Simulation summary

According to DFT-PBEsol, hexagonal Al3 Co1 Ge2 Sc3 in P-62m (remark: without LO-TO splitting) has a highest-frequency Γ mode without LO–TO splitting of 388 1/cm.
According to PET-OMat-S (machine-learned potential), tetragonal Mg1 S2 Sn4 Te3 in I4/mmm (remark: without LO-TO splitting) has a highest-frequency Γ mode without LO–TO splitting of 184 1/cm.